scandium sulfide (Sc3S2) in R-3m | r²SCAN | D_calc 3.38 g/cc | decomposition energy (negative if stable) 8 meV atom⁻¹ | cohesive energy 5.29 eV/atom | total density of states (TDOS) at E_F 0.56 per eV per atom
Sn8Ge56Cl in P-42m, without spin polarization | r²SCAN | D_calc 5.30 g/cc | cohesive energy 3.70 eV/atom | total density of states (TDOS) at E_F 0.11 per eV per atom
CuHgSe2 in I-42d, (110) surface | r²SCAN+rVV10 | specific surface energy 0.5 J/m2
WMo in Cmmm | r²SCAN (remark: 50% if the elements aren't told apart) | largest {hkl} Wulff area fraction 29 %
tantalum telluride (TaTe3) in Cmcm, scheme: MBD-FI, parts: layers | HSE06+TS (on r²SCAN+D4's structures) | exfoliation energy per unit area (HSE06+TS-vdW) 32.33 meV/Å^2
Ni3Fe2(SeO3)6·2H2O in P-1 | r²SCAN+U+rVV10 | bulk modulus 53 GPa
chalcopyrite silver gallium ditelluride, (110) surface | r²SCAN+D3 | ionization potential (semilocal DFT) 5.11 eV | electron affinity χ from a semilocal functional 4.30 eV
Ti-V-W compound TiV4W in C2/m, (30-1) surface | r²SCAN | electron work function 3.7 eV
ordered In0.5Al0.5Bi in I-42d | PBEsol | V/N 35 Å^3/atom
ZnBaB2O5 in C2, (001) surface | r²SCAN (remark: may be polar) | specific surface energy 1.4 J/m2
hexagonal lutetium(III) hydride | HSE06 | heat of formation -0.7 eV/atom
rubidium ruthenium sulfide (RbRu2S2) in I4/mmm | r²SCAN | bulk modulus 69 GPa